First-principles data

perovskite CaTiO$_{3}$ supercell of 8 formula units with 1 Ca replaced by La and another 1 by Na, most stable configuration found, stress-free, Pm symmetry, pseudocubic setting (a ≤ b ≤ c) by LDA (remark: not checked against measurements; the perovskite cell's tilts and polarity may come from its cation order) → mean interoctahedral B–X–B bond angle 154.7 deg, maximum deviation of the cell angles from 90° 0.8 deg
Ruddlesden-Popper Ba5Ti4O13, stress-free, space group Fmm2, the ideal Ruddlesden-Popper cell's axes a ≤ b by LDA (remark: not checked against measurements) → mean interoctahedral B–X–B bond angle 175.9 deg, maximum deviation of the cell angles from 90° 0.1 deg